Simulation summary

r²SCAN+rVV10 run on C₂₄H₁₈N₆ (P-1) finished: VB1–VB2 splitting = 0.44 eV